DFT results

When BeHgZn2S4 (space group I-42m) is calculated with B3LYP+SOC, the calculated smallest direct gap is 2.957 eV.
When Li2GaAlO4 (space group I-4) is calculated with hybrid DFT (HSE06), the calculated smallest direct gap is 6.058 eV.
We ran DD-RSH-CAM on MgCd2Zn3Te6 (space group Pmm2) and found that its calculated smallest direct gap is 2.362 eV.
When Ga2AlP2Sb (space group P3m1) (at 6 GPa) is calculated with HSEsol, the calculated smallest direct gap is 0.677 eV.